Calculated properties

bare amorphous InGaZnO4, surface Zn atom (bonded to 3 O, and to S of the adsorbate; 1.5 Å below the adsorbate-free surface's top heavy atom; one of 2 alike) beside reacted H2S (split into SH (on Zn) and H (on O)), coverage 0.86 per nm² / PBEsol ΔSCF on r2SCAN+rVV10 geometries (remark: its lab check passed, but had no case like this; one small patch, and a learned potential made the glass; its calibration, in a metal, may not carry over; other products may be lower) / core-level Zn 2p3/2 binding energy (from the vacuum level of the adsorbate-free surface, calibrated to one measured line) 1027.31 eV